Compound, Symmetry, Case, Functional, Remark, Highest phonon wavenumber at q = 0 (without LO–TO splitting) [cm-1]
CoSi2, I4/mcm, at 3 GPa, HSE06, without LO-TO splitting, 456